Simulation summary

When the gas-phase dissociative ionization e⁻ + SeMe(SMe) → Se(SMe)⁺ + CH3 + 2 e⁻ is calculated with r²SCAN-D4//ωB97X-D3(BJ) (remark: not checked against measurements), the thermochemical threshold at 0 K is 10.54 eV.

We ran PBE0-D3(BJ)//ωB97X-D3(BJ) on the gas-phase dissociative electron attachment e⁻ + tBu-dad → (CH3)3CNCHCNC(CH3)3⁻ + H (parent molecule: 1,4-di-tert-butyl-1,4-diazabutadiene) (remark: not checked against measurements) and found that its thermochemical threshold at 0 K is 2.87 eV.

When the reaction SiF₂ClI(g) + e⁻ → SiF₂I⁺(g) + Cl(g) + 2e⁻ is calculated with B2GP-PLYP-D3(BJ)//ωB97X-D3(BJ) (remark: not checked against measurements), the thermochemical threshold at 0 K is 12.78 eV.

We ran PBE0-D3(BJ)//ωB97X-D3(BJ) on the dissociative (e, 2e) ionisation of an isolated Rh(allyl) molecule into a singly charged rhodium cation and neutral allyl (remark: not checked against measurements; an atom's spin-orbit lowering may be too small) and found that its thermochemical threshold at 0 K is 10.41 eV.